Mg-Zr co-doped h-BN-like GaN (12.5% Mg, 12.5% Zr of cation sites), constrained to be planar, zero pressure, one Ga36Mg6Zr6N48 SQS | DFT (PBEsol) (remark: not checked against measurements) | energy relative to the wurtzite phase: 255.6 meV per formula unit
layered hexagonal Al0.75Sc0.25N doped with 2.08 cat% Lu, held flat, zero pressure, one Al35Sc12LuN48 SQS | r²SCAN+rVV10 | effective coordination number of N: 4.6 | mean bond length of N: 2.002 Å
hexafluorobutadiene adsorbed on hydroxylated monoclinic HfO2(-111), with 2.3 terminal OH, 2.3 bridging OH and 2.3 H2O per nm², coverage 0.76 per nm², reacted: split into F (on Hf) and C4F5 (on O), 1 C-F bond opened | r²SCAN+rVV10 (remark: not checked against measurements; other products may be lower) | reactive adsorption energy from the gas (negative if exothermic): -2.47 eV
otherwise clean Si(001)-2×1 at ε∥ = −3.0%, reaction SiH2* → SiH* + H* (decomposition of an adsorbed fragment; the group's H moves to a surface Si atom that is bonded to its site) bridging neighbouring atoms of two dimers in one row (Si and Si), 2.22 nm² simulation cell | rev-vdW-DF2//r²SCAN+rVV10 (remark: not checked against measurements) | reaction energy (to the product, at the best site found): -0.61 eV
α-cristobalite SiO2(101) with 4.9 Q³ silanols/nm², C atom (in C7H5O2Ru; bonded to O and Ru; one of 2 alike) of the adsorbed product of the step O-H* + RuCpEt(CO)2 → O-Ru(C5H5)(CO)2* + C2H6, coverage = 0.61/nm2 | PBEsol ΔSCF on r²SCAN+rVV10 geometries (remark: its lab check passed, but had no case like this; the product may have lower forms) | core-level C 1s binding energy (from the vacuum level of the adsorbate-free surface, calibrated to one measured line): 293.42 eV
Si adlayer on the Ir(211) surface, periodic surface cell of 1.09 square nanometres | optB88-vdW//rev-vdW-DF2 | mean formation energy per adsorbate (12.8 per nm², against SiH4(g) and H2(g)): -1.15 eV
CF3⁻ + CH2OH⁺ ion-pair channel of gas-phase CF3CH2OH under electron impact, parent molecule: 2,2,2-trifluoroethanol | PBE0-D3(BJ)//ωB97X-D3(BJ) (remark: not checked against measurements) | thermochemical threshold energy at 0 K: 10.04 eV
antipolar orthorhombic (Pbca) Hf0.5Zr0.5O2 with Ti on 3.12% of the cation sites, stress-free, one quasi-random Zr16Hf15TiO64 cell | r²SCAN+rVV10 | effective coordination number of O: 3.4 | mean bond length of O: 2.135 Å
amorphous In-Ga-Zn oxide (In:Ga:Zn = 3:1:1), O atom (bonded to 4 In; 3.27 Å from the defect) at an O vacancy (charge 0; the missing O was bonded to 3 In; nearest metals In at 1.7 Å, In at 2.0 Å, In at 2.6 Å, Zn at 3.3 Å and In at 3.6 Å) | HSE06 on r²SCAN geometries (remark: such values missed their lab check; a learned potential made the glass) | quadrupole coupling C_Q of ¹⁷O: -2.36 MHz
the reaction Pt(CH3)(CO)* → Pt(CH3)* + CO* on Si-terminated PtSi(011) (axes b < a < c) | RPBE//rev-vdW-DF2 (remark: a pose with a barely broken bond is lower) | activation barrier from the adsorbed reactant: 1.10 eV
F_i in a-In-Ga-Zn-O (In:Ga:Zn = 5:1:6), site occupied as fluoride at defect charge -1, F sitting 1.98 and 2.29 Å from two Zn cations and 2.14 Å from one In, electron chemical potential at the CBM, ½F2 reference state | DFT (r2SCAN) (remark: a learned potential made the glass; not checked against measurements; one site in one model) | formation energy (charge -1): -3.30 eV
the Rh adatom on Al-terminated CsCl-type RhAl(210), ideal cut, lowest-energy termination | RPBE (remark: not checked against measurements; uses lower magnetic states in which it wasn't relaxed) | effective formation energy (against the bulk, stoichiometric crystal at 300 °C): 0.43 eV
gas-phase reaction Zn(C2H5)Cl → ZnHCl + C2H4 | transition-state theory on ωB97M-V//PBE0-D3(BJ) with Lindemann falloff (remark: this method missed its lab check on main-group rates) | log10 of the rate constant in s⁻¹ (300 °C, in 100 Pa of N2): -7.1
the reaction CHC(CF3)O* + O* → CC(CF3)O* + OH* on Ru(0001) | harmonic transition-state theory on RPBE//rev-vdW-DF2 | log10 of the forward rate constant in s⁻¹ (200 °C, per site at unit coverages): -2.3 | log10 of the forward rate constant in s⁻¹ (300 °C, per site at unit coverages): 0.5 | log10 of the forward rate constant in s⁻¹ (400 °C, per site at unit coverages): 2.4 | log10 of the backward rate constant in s⁻¹ (300 °C, per site at unit coverages): 4.8
sphalerite-type ZnO with Li and In occupying 8.33% and 8.33% of the cation sublattice, respectively, zero pressure, one Zn40Li4In4O48 SQS | r²SCAN+rVV10 | effective coordination number of Zn: 4.0 | mean bond length of Zn: 1.965 Å | effective coordination number of In: 4.0 | mean bond length of In: 2.058 Å | effective coordination number of Li: 3.9 | mean bond length of Li: 1.961 Å
diamond-cubic Ge in Fd-3m, interstitial O next to interstitial O, at the measured lattice, charge 0 | DFT (r2SCAN) | Bader charge of Ge (mean over 2 atoms 4.1 Å from the defect's centre): 0.04 e | Bader charge of Ge (mean over 2 atoms 4.2 Å from the defect's centre): 0.00 e | Bader charge of Ge (mean over 2 atoms 4.4 Å from the defect's centre): 0.04 e | Bader charge of Ge (one atom 5.7 Å from the defect's centre): -0.02 e